DFT results

HSE06 on r²SCAN geometries gives vacancy on the C sublattice at the Si core of the 90° Shockley partial in the basal plane of silicon carbide (SiC) (P6_3mc) (4H polytype, Burgers vector 1/3⟨1-100⟩, line along ⟨11-20⟩, glide plane (0001), core structure: glide set, with the single-period reconstruction, one defect per 12.3 Å of line) (remark: not checked against measurements) a charge transition level ε(+1/0) in the bulk, relative to the VBM of 1.73 eV, a charge transition level ε(0/-1) in the bulk, relative to the VBM of 2.73 eV and a charge transition level ε(-1/-2) in the bulk, relative to the VBM of 2.74 eV. r2SCAN gives O_N at a perfect a-type screw dislocation in the basal plane in aluminum nitride (AlN) (P6_3mc) (Burgers vector 1/3⟨11-20⟩, line along ⟨11-20⟩, core structure: shuffle set, in the middle of a six-membered ring, one defect per 12.4 Å of line) (remark: not checked against measurements) a charge transition level ε(+1/0) at the dislocation core, relative to the bulk VBM of 3.35 eV, a charge transition level ε(0/-1) at the dislocation core, relative to the bulk VBM of 3.65 eV and a charge transition level ε(+1/-1) in the bulk, relative to the VBM of 4.62 eV. r2SCAN predicts that Ni_Si at the 60° perfect dislocation in silicon (Si) (Fd-3m) (Burgers vector 1/2⟨110⟩, line along ⟨110⟩, glide plane (111), core structure: glide set, with a 5/7 ring and its core atoms paired along the line, one defect per 15.4 Å of line) (remark: not checked against measurements) has a charge transition level ε(+1/0) in the bulk, relative to the VBM of 0.09 eV and a charge transition level ε(0/-1) in the bulk, relative to the VBM of 0.42 eV. r2SCAN predicts that interstitial Cu at the Ga core of the 30° Shockley partial in GaP (F-43m) (Burgers vector 1/6⟨112⟩, line along ⟨110⟩, glide plane (111), core structure: glide set, with its core atoms paired along the line, one defect per 15.4 Å of line) (remark: not checked against measurements) has a charge transition level ε(+1/0) in the bulk, relative to the VBM of 1.69 eV and a charge transition level ε(0/-1) in the bulk, relative to the VBM of 1.70 eV. r2SCAN predicts that the Al vacancy at the Al-core 30° Shockley partial in aluminum arsenide (AlAs) (F-43m) (Burgers vector 1/6⟨112⟩, line along ⟨110⟩, glide plane (111), core structure: glide set, with its core atoms paired along the line, one defect per 16.1 Å of line) (remark: not checked against measurements; includes the potential of a charged line, which depends on the cell) has a charge transition level ε(+1/-1) at the dislocation core, relative to the bulk VBM of 1.10 eV.